First-principles data

r²SCAN+rVV10 predicts that AuSbSe (Pca2<sub>1</sub>, no. 29) has a single-layer electron affinity of 3.71 eV, a geometric thickness of one layer (without vdW radii) of 1.89 Å, a d<sub>interlayer</sub> (bulk) of 4.18 Å and a shortest interatomic distance between layers of 3.40 Å. r²SCAN+rVV10 predicts that CeS3 (Cmcm) has a single-layer electron affinity of 5.57 eV, a geometric thickness of one layer (without vdW radii) of 6.00 Å, a d<sub>interlayer</sub> (bulk) of 9.08 Å and a shortest interatomic distance between layers of 3.69 Å. r²SCAN+rVV10 predicts that ThTe<sub>2</sub>I<sub>2</sub> (C2/m, no. 12) has a single-layer electron affinity of 3.99 eV, a geometric thickness of one layer (without vdW radii) of 4.94 Å, a d<sub>interlayer</sub> (bulk) of 7.26 Å and a shortest interatomic distance between layers of 3.69 Å. r²SCAN+rVV10 gives thorium tritelluride (P2<sub>1</sub>/m, no. 11) a single-layer electron affinity of 4.82 eV, a geometric thickness of one layer (without vdW radii) of 7.04 Å, a d<sub>interlayer</sub> (bulk) of 10.41 Å and a shortest interatomic distance between layers of 4.31 Å. r²SCAN+U+rVV10 predicts that CrSbO2F6 (P-1) has a single-layer electron affinity of 7.80 eV, a geometric thickness of one layer (without vdW radii) of 4.36 Å, a d<sub>interlayer</sub> (bulk) of 5.14 Å and a shortest interatomic distance between layers of 2.73 Å. r²SCAN+rVV10 predicts that SiAsSe<sub>3</sub> (R-3, no. 148) has a single-layer electron affinity of 3.71 eV, a geometric thickness of one layer (without vdW radii) of 4.00 Å, a monolayer strain on release from the crystal of 0.0 %, a d<sub>interlayer</sub> (bulk) of 7.22 Å and a shortest interatomic distance between layers of 3.92 Å. r²SCAN+rVV10 predicts that platinum(IV) selenide (Pbca, no. 61) has a single-layer electron affinity of 3.85 eV, a geometric thickness of one layer (without vdW radii) of 1.52 Å, a d<sub>interlayer</sub> (bulk) of 4.11 Å and a shortest interatomic distance between layers of 3.50 Å. r²SCAN+rVV10 gives NaTlBeF<sub>4</sub> (P2<sub>1</sub>/m, no. 11) a single-layer electron affinity of 1.16 eV, a geometric thickness of one layer (without vdW radii) of 5.42 Å, a d<sub>interlayer</sub> (bulk) of 7.19 Å and a shortest interatomic distance between layers of 3.13 Å. r²SCAN+rVV10 gives Sb(TeO<sub>3</sub>)Cl (Pnma, no. 62) a single-layer electron affinity of 2.87 eV, a geometric thickness of one layer (without vdW radii) of 3.88 Å, a d<sub>interlayer</sub> (bulk) of 5.58 Å and a shortest interatomic distance between layers of 2.79 Å. r²SCAN+rVV10 gives SbI3 (R-3) a single-layer electron affinity of 3.86 eV, a geometric thickness of one layer (without vdW radii) of 3.55 Å, a monolayer strain on release from the crystal of 0.3 %, a d<sub>interlayer</sub> (bulk) of 6.90 Å and a shortest interatomic distance between layers of 4.16 Å. r²SCAN+rVV10 gives Sn<sub>3</sub>Se<sub>3</sub>S (P2<sub>1</sub>/m, no. 11) a single-layer electron affinity of 4.63 eV, a geometric thickness of one layer (without vdW radii) of 7.40 Å, a d<sub>interlayer</sub> (bulk) of 8.79 Å and a shortest interatomic distance between layers of 3.28 Å. r²SCAN+rVV10 gives CaBi<sub>2</sub>S<sub>4</sub> (R-3m, no. 166) a single-layer electron affinity of 4.77 eV, a geometric thickness of one layer (without vdW radii) of 9.89 Å, a monolayer strain on release from the crystal of -0.2 %, a d<sub>interlayer</sub> (bulk) of 12.68 Å and a shortest interatomic distance between layers of 3.64 Å. r²SCAN+rVV10 predicts that GdOI (P4/nmm, no. 129) has a single-layer electron affinity of 3.13 eV, a geometric thickness of one layer (without vdW radii) of 6.01 Å, a monolayer strain on release from the crystal of 0.0 %, a d<sub>interlayer</sub> (bulk) of 9.19 Å and a shortest interatomic distance between layers of 4.25 Å. r²SCAN+rVV10 predicts that ThS<sub>2</sub>Br<sub>2</sub> (P-1, no. 2) has a single-layer electron affinity of 3.76 eV, a geometric thickness of one layer (without vdW radii) of 4.15 Å, a d<sub>interlayer</sub> (bulk) of 6.53 Å and a shortest interatomic distance between layers of 3.56 Å. r²SCAN+rVV10 gives NaSn(HPO4)F (Pnma) a single-layer electron affinity of 1.25 eV, a geometric thickness of one layer (without vdW radii) of 8.96 Å, a d<sub>interlayer</sub> (bulk) of 9.28 Å and a shortest interatomic distance between layers of 1.77 Å. r²SCAN+rVV10 predicts that SiSb<sub>2</sub> (Pbam, no. 55) has a single-layer electron affinity of 3.65 eV, a geometric thickness of one layer (without vdW radii) of 6.63 Å, a d<sub>interlayer</sub> (bulk) of 8.03 Å and a shortest interatomic distance between layers of 3.54 Å. r²SCAN+rVV10 gives thallic iodate (R-3, no. 148) a single-layer electron affinity of 4.14 eV, a geometric thickness of one layer (without vdW radii) of 3.23 Å, a monolayer strain on release from the crystal of 0.5 %, a d<sub>interlayer</sub> (bulk) of 4.72 Å and a shortest interatomic distance between layers of 2.79 Å. r²SCAN+rVV10 gives Li2UCl6 (P-31c) a single-layer electron affinity of 5.20 eV, a monolayer total magnetic moment of 2 μB per formula unit, a geometric thickness of one layer (without vdW radii) of 2.85 Å, a monolayer strain on release from the crystal of 0.0 %, a d<sub>interlayer</sub> (bulk) of 5.88 Å and a shortest interatomic distance between layers of 3.72 Å. r²SCAN+rVV10 gives CdPb<sub>2</sub>O<sub>2</sub>At<sub>2</sub> (C2/m, no. 12) a single-layer electron affinity of 2.96 eV, a geometric thickness of one layer (without vdW radii) of 4.69 Å, a monolayer strain on release from the crystal of -0.3 %, a d<sub>interlayer</sub> (bulk) of 7.23 Å and a shortest interatomic distance between layers of 4.01 Å. r²SCAN+rVV10 predicts that aluminium monotelluride (P6<sub>3</sub>/mmc, no. 194) has a single-layer electron affinity of 3.49 eV, a geometric thickness of one layer (without vdW radii) of 5.09 Å, a monolayer strain on release from the crystal of 0.0 %, a d<sub>interlayer</sub> (bulk) of 8.70 Å and a shortest interatomic distance between layers of 4.30 Å. r²SCAN+rVV10 predicts that InSb3S6 (Cmc21) has a single-layer electron affinity of 4.26 eV, a geometric thickness of one layer (without vdW radii) of 6.09 Å, a d<sub>interlayer</sub> (bulk) of 6.96 Å and a shortest interatomic distance between layers of 3.35 Å. r²SCAN+rVV10 gives UHSe<sub>2</sub> (R3m, no. 160) a single-layer electron affinity of 5.71 eV, a monolayer total magnetic moment of 1 μB per formula unit, a geometric thickness of one layer (without vdW radii) of 3.53 Å, a monolayer strain on release from the crystal of 0.0 %, a d<sub>interlayer</sub> (bulk) of 6.60 Å and a shortest interatomic distance between layers of 3.77 Å. r²SCAN+rVV10 gives CuMoTeO6 (P21212) a single-layer electron affinity of 5.98 eV, a monolayer total magnetic moment of 1 μB per formula unit, a geometric thickness of one layer (without vdW radii) of 7.40 Å, a d<sub>interlayer</sub> (bulk) of 8.71 Å and a shortest interatomic distance between layers of 2.81 Å. r²SCAN+rVV10 predicts that PuI2Cl (Immm) has a single-layer electron affinity of 5.12 eV, a monolayer total magnetic moment of 5 μB per formula unit, a geometric thickness of one layer (without vdW radii) of 4.33 Å, a d<sub>interlayer</sub> (bulk) of 6.59 Å and a shortest interatomic distance between layers of 4.21 Å. r²SCAN+rVV10 predicts that RuOF2 (Pca21) has a single-layer electron affinity of 7.83 eV, a geometric thickness of one layer (without vdW radii) of 5.61 Å, a monolayer strain on release from the crystal of 0.0 %, a d<sub>interlayer</sub> (bulk) of 7.39 Å and a shortest interatomic distance between layers of 2.72 Å. r²SCAN+rVV10 predicts that C<sub>12</sub>H<sub>10</sub>CoN<sub>6</sub>O<sub>6</sub> (P2<sub>1</sub>/c, no. 14) has a single-layer electron affinity of 3.34 eV, a monolayer total magnetic moment of 3 μB per formula unit, a geometric thickness of one layer (without vdW radii) of 4.71 Å, a d<sub>interlayer</sub> (bulk) of 4.87 Å and a shortest interatomic distance between layers of 1.72 Å. r²SCAN+rVV10 predicts that BTe (R-3m, no. 166) has a single-layer electron affinity of 3.03 eV, a geometric thickness of one layer (without vdW radii) of 3.72 Å, a monolayer strain on release from the crystal of 0.0 %, a d<sub>interlayer</sub> (bulk) of 7.50 Å and a shortest interatomic distance between layers of 4.31 Å. r²SCAN+rVV10 predicts that CuC3NH4I (P-1) has a single-layer electron affinity of 3.51 eV, a geometric thickness of one layer (without vdW radii) of 5.29 Å, a d<sub>interlayer</sub> (bulk) of 6.64 Å and a shortest interatomic distance between layers of 2.41 Å. r²SCAN+rVV10 predicts that YPTeS<sub>3</sub> (P-1, no. 2) has a single-layer electron affinity of 4.34 eV, a geometric thickness of one layer (without vdW radii) of 6.06 Å, a d<sub>interlayer</sub> (bulk) of 7.41 Å and a shortest interatomic distance between layers of 3.64 Å. r²SCAN+rVV10 gives C17H13CuN3O6 (C2) a single-layer electron affinity of 3.37 eV, a monolayer total magnetic moment of 1 μB per formula unit, a geometric thickness of one layer (without vdW radii) of 9.10 Å, a d<sub>interlayer</sub> (bulk) of 4.44 Å and a shortest interatomic distance between layers of 1.79 Å. r²SCAN+rVV10 gives magnesium hexafluoroantimonate (P-1, no. 2) a single-layer electron affinity of 5.40 eV, a geometric thickness of one layer (without vdW radii) of 7.28 Å, a d<sub>interlayer</sub> (bulk) of 8.12 Å and a shortest interatomic distance between layers of 2.81 Å. r²SCAN+rVV10 predicts that Bi<sub>2</sub>IrS<sub>4</sub>Br (C2/m, no. 12) has a single-layer electron affinity of 4.16 eV, a geometric thickness of one layer (without vdW radii) of 2.87 Å, a d<sub>interlayer</sub> (bulk) of 4.50 Å and a shortest interatomic distance between layers of 3.12 Å.